Simulation summary

magnesium iron chromium oxide MgFeCrO$_4$ (space group Imma)
functional: r2SCAN+U
field gradient Vzz (Mg): 0.086 ×10²¹ V/m²
field gradient's asymmetry (Mg): 0.20
quadrupole coupling size (Mg): 0.414 MHz
highest NQR line (Mg): 0.123 MHz
field gradient Vzz (Fe): -1.59 ×10²¹ V/m²
field gradient's asymmetry (Fe): 0.82

intermetallic Zr$_2$V$_3$Mo (space group R$\bar{3}$m)
functional: r2SCAN
volume: 17 Å³ per atom